{"compound": "PtNiSi4", "space_group": "R-3m", "system": "at 2 GPa", "method": "LAK", "calculated band-gap energy [eV]": 0.00}